DFT results

RbNa2GeF8 (space group P2/m)
functional: r2SCAN
total magnetic moment per atom: 0.00 μ_B/atom